Simulation summary

crystal, space group, system, theory, remark, result
amorphous InGaZnO4, -, "O atom (bonded to 1 In, 1 Ga and 1 Zn at 1.84 to 2.10 Å), quenched sample no. 6, free of defects", LAK on r²SCAN geometries, "such values missed their lab check; a learned potential made the glass; the sign means little, as η is near 1", ¹⁷O quadrupolar coupling constant C_Q -5.16 MHz
the gas-phase dissociative electron attachment e⁻ + PtBr3 → PtBr2⁻ + Br, -, -, ωB97M-V//ωB97X-D3(BJ), not checked against measurements, "E_th (thermochemical, 0 K) -2.23 eV"
S substituting for Al at the coincidence interface of Al3Sc(111) with N-terminated WC-type TaN(0001), -, "one solute atom per 0.87 nm², matched at 1:4 surface cells, rotated by 0°, TaN strained by -1.6% and -1.6%", RPBE, "the same calculation in r2SCAN missed its lab check; an idealized interface, with no sites tried inside the TaN; the fracture surfaces are metastable; the conductor would break within itself first", "Rice-Wang strengthening energy per solute atom (positive = strengthening, negative = embrittling), solute remaining on the TaN surface -0.05 eV"
beta-gallium sesquioxide, -, "C dopant on an O site neighboring a H interstitial defect, charge -1, at a 3-fold site of O, Cs symmetry, local vibrational mode: the 2nd highest of 4, a bend or wag of H across its bond to C", r²SCAN, -, fraction of the mode's kinetic energy localized on the defect's H atom 0.55; fraction of the mode's kinetic energy localized on the defect's C atom 0.41
amorphous SiO2 with 4.1 OH groups/nm², -, "Mo atom (in a molecule with no bond to the surface; bonded to 4 N) of intact adsorbed Mo(NMe2)4, surface coverage 0.69 nm⁻²", HSE06 ΔSCF on r²SCAN+rVV10 geometries, "its lab check passed, but had no case like this; one small patch, and a learned potential made the glass; the surface is metastable, as it has a lower form; its calibration, in a metal, may not carry over; at best metastable, as a reacted form is lower; less sure for a transition metal in a compound", "Mo 3d5/2 BE (vs. E_vac of the adsorbate-free surface, one-point calibration to experiment) 234.71 eV"
4H-SiC, P63mc, "interstitial N next to interstitial N, 4H polytype, charge +1, spin 1/2, about C1 symmetry, nucleus: C with 4 Si at 1.79 to 1.91 Å, 2.79 Å from the atom with the most spin", HSE, this charge is never the stable one, ¹³C isotropic hyperfine parameter a_iso 20.6 MHz; dipolar ¹³C hyperfine coupling constant T (A∥ = a_iso + 2T) 3.52 MHz; integrated spin magnetization in the atom's Voronoi volume 0.031 electrons; N_s↑ − N_s↓ in the atom's PAW sphere 0.003 electrons; p-projected spin magnetization within the atom's PAW sphere 0.018 electrons
decomposition of adsorbed TaBr3 to adsorbed TaBr2 and adsorbed Br on the nitrogen-terminated (10-11) face of ε-TaN, -, -, r²SCAN+rVV10//rev-vdW-DF2, this method puts whole depositions too far uphill, "reaction energy E_rxn, non-interacting separate adsorbates -0.39 eV"
antipolar orthorhombic Pbca HfO2 with an aluminum cation fraction of 6.25% and a compensating oxygen-vacancy concentration of 1.56% of O sites, -, "film constrained in plane to the (111) net of the polar phase, biaxially strained by +2%, own lowest-energy orientation, alloy modeled by one Hf30Al2O63 SQS", HSE06 on r²SCAN+rVV10 geometries, not checked against measurements, calculated band gap E_g (counting any defect levels) 5.5 eV
reaction Ru(dmbd)* → Ru(CH3C(CH)C(CH2)CH3)* + H* on Ru(0001), -, "dmbd: 2,3-dimethylbutadiene", r²SCAN+rVV10//rev-vdW-DF2, the same calculation in rev-vdW-DF2 missed its lab check, E_a from the adsorbed reactant 0.29 eV
"freestanding ZrO2 membrane with (110) faces and 8 cation layers, derived from the polar oIII polymorph (Pca2_1)", -, "polarization along c, NH substituted for O on both surfaces, 3 per surface per 37 Å² cell", one-shot HSE06 on r²SCAN+rVV10 orbitals and geometries, not checked against measurements; sensitive to the arrangement of H, "change in ionization potential relative to the bare film (from the bulk VBM, averaged over both surfaces) -0.28 eV"
reaction [TaO(OH)3(H2O)2] + HF ⇌ [TaF(OH)4(H2O)] + H2O in aqueous solution, -, -, ωB97M-V/C-PCM//B3LYP-D4 with no outer waters, "not checked against measurements, and ωB97M-V/SMD's mean absolute error on binding constants is 8.1 log units", log K_eq at 25 °C 12.4
the gas-phase dissociative electron attachment e⁻ + GaH2I → GaH2⁻ + I, -, -, ωB97M-V//ωB97X-D3(BJ), not checked against measurements, "E_th (thermochemical, 0 K) 2.01 eV"
gas-phase reaction AsH2(tBu) → AsH2 + tBu, -, -, r²SCAN-D4//PBE0-D3(BJ), -, enthalpy of bond dissociation at 298 K 209.5 kJ mol⁻¹
clean (110) surface of AlAs, -, "reaction Be (adatom) + Al (top layer) → Be (top layer) + Al (adatom) (an adatom's exchange into the top layer), in-plane supercell area 1.36 nm²", transition-state theory on HSE06-D3(BJ)//r²SCAN+rVV10, not checked against measurements, lg(k/s⁻¹) at 400 °C 8.7; lg(k/s⁻¹) at 550 °C 9.5; lg(k/s⁻¹) at 700 °C 10.0
"a-Si2N2O with NH2, OH and NH surface densities of 1.7, 3.4 and 3.4 nm⁻²", -, "reaction O-H* + HfCl4 → O-HfCl3* + HCl at a full inhibitor layer of (dimethylamino)trimethylsilane (bound by SiMe3(NMe2) + H* → SiC3H9* + C2H7N; 2.5 per nm²), 1.18 nm² supercell, gas pressure 10 Pa", transition-state theory on optB88-vdW//r²SCAN+rVV10, "not checked against measurements; from a constrained structure, not a true saddle; its edge-sharing tetrahedra may be unusually reactive; one patch of a glass that a learned potential made; the slab has a lower form; with estimated vibrations", "log10 of the net rate per site in s⁻¹ at 150 °C, ignoring competing reactions -22.0; log10 of the net rate per site in s⁻¹ at 250 °C, ignoring competing reactions -18.0; log10 of the net rate per site in s⁻¹ at 350 °C, ignoring competing reactions -15.4"
a single Ti adatom on Ti(0001) under 1.5% of biaxial compression, -, -, GGA-PBEsol, -, "d(ad–Ti), shortest, most stable site 2.20 Å; perpendicular height over the clean surface's highest atom, in the most favorable site 1.80 Å; absolute Hirshfeld spin moment of the adatom at its most stable site 1.12 μB"
bare W(110), -, "reaction HfCp2Me2 → Hf(C5H5)2Me* + Me* (HfCp2Me2 = bis(cyclopentadienyl)dimethylhafnium), 1.13 nm² cell", r²SCAN+rVV10, -, lower bound on ν_imag of the transition state 61 cm^-1; ΔE_ZPE of the transition state with respect to the isolated reactants -0.18 eV
β-Si3N4(0001) with 6.0 surface NH2 and 6.0 surface NH species per square nanometre, -, "reaction N-H* + ZnEt2 → N-ZnEt* + C2H6 (first ligand exchange), in-plane supercell area 1.50 nm²", transition-state theory on rev-vdW-DF2//r²SCAN+rVV10, r2SCAN+rVV10 missed its lab check on barriers, "common logarithm of the barrier-crossing frequency per free site, in s⁻¹, from the gas at 1 Torr and 100 °C -8.7; common logarithm of the barrier-crossing frequency per free site, in s⁻¹, from the gas at 1 Torr and 200 °C -6.8; common logarithm of the barrier-crossing frequency per free site, in s⁻¹, from the gas at 1 Torr and 300 °C -5.5; common logarithm of the barrier-crossing frequency per free site, in s⁻¹, from the gas at 1 Torr and 400 °C -4.6; log10 of the rate constant in s⁻¹ from the adsorbed state at 100 °C -2.6; log10 of the rate constant in s⁻¹ from the adsorbed state at 200 °C 0.6"
α-Al2O3, R-3c, "Sb on Al's site, charge 0, atom: O with 3 Al at 1.86 to 1.98 Å and 1 Sb at 2.25 Å, 2.2 Å from the defect", PBEsol ΔSCF on r²SCAN geometries, such values missed their lab check, O 1s binding energy shift with respect to the pristine bulk -0.32 eV
gas-phase abstraction from MoF6 by atomic hydrogen to form MoF5 and HF, -, -, CCSD(T)//ωB97X-D3(BJ), "the same calculation in ωB97M-V missed its lab check on activation energies; its basis overbinds saddles with such heavy atoms, so the barrier is probably too low", enthalpy barrier at 298 K with respect to the free reactants on the doublet potential energy surface 47.4 kJ mol⁻¹
HF2⁻-mediated Si–O bond breaking with NH4⁺ participation in the SiO2 model compound SiF3-OSi(OH)3 in water, -, "explicit solvation by 3 extra waters, 1 molar etchant in preassociated form, associative channel", LC-ωPBE-D3(BJ)/SMD//B3LYP-D4, this method missed its lab check, "Gibbs energy change ΔG for forming the prereaction complex from the separated reactants at 25 °C 11.3 kJ mol⁻¹; relative Gibbs energy of TS1 (Si-F bond forming and H transfer, 25 °C, separated reactants taken as zero) 19.4 kJ mol⁻¹; G(first intermediate, adduct) − G(separated reactants) at 25 °C -24.4 kJ mol⁻¹; free energy of the Si–F bond-forming/H-transfer transition state TS2 at 25 °C relative to the reactants at infinite separation -0.6 kJ mol⁻¹; G_rel of intermediate 2 (adduct, 25 °C, reference: reactants at infinite separation) -25.3 kJ mol⁻¹; G(INT3, adduct) − G(separated reactants) at 25 °C -31.9 kJ mol⁻¹"
amorphous In-Ga oxide (In:Ga = 1:1), -, "O atom (neighbours Ga at 1.84 Å (which has 4 O), In at 2.15 Å (5 O), In at 2.18 Å (6 O)), defect-free, quenched sample 3, 1 eV broadening, energy scale calibrated to ZnO's measured peak", r²SCAN with a full core hole, such values missed their lab check; a learned potential made the glass, O K-edge XANES onset energy at σ = 0.25 Mb 531.42 eV; intensity-weighted mean energy of the O K-edge absorption (528–548 eV) 538.41 eV; O K-edge XANES peak energy (peak 1 of 3) 532.8 eV; energy of the 2nd of 3 peaks in the O K-edge XANES 536.2 eV; oxygen K-edge NEXAFS peak position (3rd peak out of 3) 541.6 eV
gas-phase ion-pair dissociation e⁻ + SiClBr2I → SiClBr2⁺ + I⁻ + e⁻, -, -, r²SCAN-D4//ωB97X-D3(BJ), not checked against measurements, "E_th (thermochemical, 0 K) 7.65 eV"
the reaction Al(C2H5)(Cp)* → Al(C2H5)* + (Cp)* on Al-terminated γ-TiAl(110), -, -, optB88-vdW//rev-vdW-DF2, the same calculation in rev-vdW-DF2 missed its lab check; no saddle was found on the path, energy barrier of the proposed pathway from the adsorbed reactant 0.09 eV